Task: estimate the SOGGA result for the Mo-Co compound Mo4Co3 [P6/mmm, No. 191].
Answer: atomic volume 12.8 Å3/atom

Task: estimate the DFT (LDA) result for the Ru_W defect in W-Al compound WAl5 [P6322, No. 182] (1 of 6 replaced) (remark: doubtful: it includes the strain energy of another functional's geometry).
Answer: substitution energy -0.64 eV

Q: What does DFT-r2SCAN give for a (110) film of Ti6C5 (about 9 Å thick, with Nb for the outermost Ti)?
A: The magnetic moment per atom is 0.08 μ_B/atom.

Task: estimate the DFT-HSE06 result for the neutral Al_In defect in ordered In0.5Ga0.125Al0.375Sb [Fmm2, No. 42] (vs. pure elements, 32 atoms/cell) (remark: doubtful: it includes the strain energy of another functional's geometry).
Answer: defect formation enthalpy ΔHf -0.09 eV

Task: estimate the DFT-HSE06 result for copper indium telluride [R3m, No. 160].
Answer: calculated band gap 0.00 eV
When CuInTe2 (chalcopyrite, I-42d) is measured, the band gap is 0.98 eV.

Task: estimate the HISS+SOC result for the (010) facet of Zn3SeTe2 [Cc, No. 9] (slab thickness = 18.8 Å).
Answer: calculated Eg (direct) 2.480 eV

Q: What does PET-MAD-S 1.6 (machine-learned potential) give for the Ru-Ir compound Ru7Ir3 [P-6m2, No. 187]?
A: The C44 is 118.8 GPa and the Poisson's ratio (Hill) is 0.263.

Q: What does DFT-PBEsol give for the neutral Vac_Sr defect in Li2SrAsH [Cmcm, No. 63] (calculated in a cell of 40 atoms) (remark: doubtful)?
A: The net spin magnetisation per cell is 0.221 Bohr magnetons and the maximum local spin moment is 0.053 Bohr magnetons.

Q: What does HISS give for a neutral Fe vacancy (6-fold site) in MgCr3Fe2O8 [R3m] (28-atom cell)?
A: The net spin magnetisation per cell is 12 Bohr magnetons and the maximum local spin moment is 4.203 Bohr magnetons.

Task: estimate the DFT-r2SCAN result for ordered HgSe0.4Te0.6 [I-4m2, No. 119].
Answer: atomic volume 33.2 Å3/atom

Q: What does PET-OMat-S (machine-learned potential) give for the cesium gallium hydride CsGaH4 [Pnma, No. 62]?
A: The formation energy per atom is -0.23 eV/atom.

Task: estimate the r2SCAN+rVV10 result for the (100) surface of MgMnGe [P4/nmm] (7.7 Å film).
Answer: electronic density of states near the Fermi level (within about 0.2 eV) 0.609 states/eV per atom, spin polarisation in the vicinity of the Fermi level -24.52 % and maximum local spin moment 3.355 Bohr magnetons

Task: estimate the DFT-PBEsol result for K substituting for Ba in BaPtBi [P-6m2] (1 in 8).
Answer: substitution energy 1.80 eV

Q: What does DFT-r2SCAN give for the La_Ba defect in Ba-Mg-Au-Al compound BaMgAu2Al2 [P-3m1, No. 164] (1 of 9 replaced)?
A: The electronic density of states near the Fermi level (within about 0.4 eV) is 0.413 states/eV per atom.

Q: What does MS1 give for ordered Sr0.5Ca0.5Ag3 [Pmm2, No. 25] (remark: doubtful: it includes the strain energy of another functional's geometry)?
A: The formation energy per atom is -0.20 eV/atom.

Q: What does r2SCAN+rVV10 give for PdNiF6 [R-3]?
A: The magnetic moment per atom is 0.25 μ_B/atom.
As measured, PdNiF6 (R-3) has a saturation moment per atom of 0.177 μB (LiSbF6 type, 4.2 K, magnetization vs 1/H).

Task: estimate the r2SCAN+rVV10 result for Au substituting for Sn in Sn2ZrF8 [C2/m] (1 in 6) (remark: doubtful: it includes the strain energy of another functional's geometry).
Answer: substitution energy 4.94 eV

Q: What does r2SCAN+D3(BJ) give for As2OS2 [C2/m, No. 12] (remark: doubtful)?
A: The harmonic average of the effective mass of holes over crystal directions is 0.988 m_0.

Task: estimate the DFT-r2SCAN result for the neutral Vac_S defect (next to 1 Cd and 3 Zn) in Cd2Zn4S3Te3 [P3m1, No. 156] (calculated in a cell of 48 atoms).
Answer: average nearest-neighbor outward relaxation at the defect site -0.106 Å and largest displacement of a host atom 1.125 Å

Q: What does vdW-DF-cx give for the N_O defect in Na2TlPO4 [I-42m, No. 121] (1 of 16 replaced)?
A: The net spin magnetisation per cell is 1 Bohr magnetons and the maximum local spin moment is 0.507 Bohr magnetons.

Task: estimate the DFT-r2SCAN result for the neutral Vac_Po defect in Ba2CuPoO6 [Fm-3m, No. 225] (calculated in a cell of 40 atoms).
Answer: average nearest-neighbor outward relaxation at the defect site 0.216 Å and largest displacement of a host atom 0.216 Å

Task: estimate the DFT-r2SCAN result for the (110) facet of Mg-Ni-Ga compound MgNi2Ga [P4/mmm, No. 123] (slab thickness = 4.1 Å) (remark: doubtful).
Answer: electronic density of states near the Fermi level (within about 0.2 eV) 0.792 states/eV per atom

Task: estimate the DFT-HSE06 result for the N_O defect in cesium platinum oxide Cs3PtO4 [I4/mmm, No. 139] (1 of 16 replaced) (remark: doubtful: the cells may differ in a second way, such as a distortion that only some of them made, so their differences needn't come from the stated change).
Answer: substitution energy 2.62 eV

Task: estimate the DFT-r2SCAN result for the neutral Zr_Ni defect (10-fold site) in Zr-Ni compound ZrNi12 [I4/mmm, No. 139] (26-atom supercell, Zr-rich conditions).
Answer: defect formation enthalpy ΔHf 0.56 eV

Q: What does r2SCAN+SOC give for the hafnium titanium nitride Hf2TiN [Immm, No. 71]?
A: The atomic volume is 16.2 Å3/atom.

Q: What does DFT-HSE06 give for Cl substituting for S in Cu2CdSiSSe3 [Cm] (1 in 4)?
A: The calculated largest gap near EF is 1.467 eV and the calculated highest occupied to lowest unoccupied eigenvalue gap is 0.000 eV.

Task: estimate the DFT-PBEsol result for the (110) facet of Sr-Y-In compound SrY3In2 [Pmc21, No. 26] (slab thickness = 9.3 Å).
Answer: surface formation energy 1.07 J/m²

Task: estimate the DFT-PBEsol result for Pd substituting for Cr in Cr3Si [Pm-3n] (1 in 24).
Answer: electronic density of states near the Fermi level (within about 0.4 eV) 0.766 states/eV per atom

Task: estimate the BEEF-vdW result for CaLaAsSe [R3m, No. 160].
Answer: effective mass of electrons 0.38 m_0

Q: What does DFT (LDA) give for a free-standing 2D crystal of tantalum palladium telluride TaPdTe5 [Cmcm, No. 63] (2L)?
A: The electronic density of states near the Fermi level (within about 0.2 eV) is 0.306 states/eV per atom.

Q: What does rVV10 give for the P_Te defect (3-fold site) in GeBi2Te4 [R-3m, No. 166] (1 of 16 replaced)?
A: The calculated largest gap near EF is 0.558 eV and the calculated highest occupied to lowest unoccupied eigenvalue gap is 0.000 eV.
Experiment gives undoped GeBi2Te4 (R-3m) an optical gap of 0.23 eV (298 K).

Task: estimate the DFT-PBEsol result for Si substituting for B in Ga2AlBN4 [P-42m] (1 in 4).
Answer: substitution energy 0.46 eV